Calculations on an added nitrogen atom in amorphous Ta₅₀N₃₂O₁₈ (mean over cells, without zero-point energy) with RPBE on rescaled r2SCAN geometries (remark: not checked against measurements; a site's energy may be too low, if the glass itself settled; a most stable site has a host atom moved to another place, and a lower one may have been missed; a cell of the glass isn't fully settled; the settled glass's own saddles weren't calculated, which makes the barrier unsure; an unconverged hop may be higher; exchange with the host's own atoms wasn't searched, and may be easier; for H in metallic glasses such barriers are mostly above the measured ones; a learned potential made the glass) yield an activation energy for diffusion Qd of 2.46 eV.

Calculations on Mn on Al's site in wurtzite AlN [P63mc] (net spin 4 μB at charge 0 and 5 μB at charge -1) with DD-r2SCAN (remark: from an extrapolated curve; such barriers missed their lab check, and real ones can be far lower) yield a hole capture barrier Eb (classical, CCD, initial charge state q = -1) of 1.23 eV.

With r2SCAN-D4//ωB97X-D3(BJ), we obtain for the gas-phase dissociative ionization e⁻ + TaCl2(NMe2) → TaCl2 + NMe2⁺ (rearranged) + 2 e⁻ (remark: not checked against measurements; a ground state's spin is unsure) a thermodynamic threshold energy at 0 K of 9.90 eV.

With r²SCAN, we obtain for Osᵢ migration in NbB₂ [No. 191] a q_Bader(Os) at the transition state of -0.62 e, a magnetic moment of Os at the transition state of 0 Bohr magnetons, a saddle-point relaxation volume of 26.7 Å^3, a shortest Os-B interatomic distance at the saddle point of 2.05 Å and a shortest Os-Nb interatomic distance at the saddle point of 2.15 Å.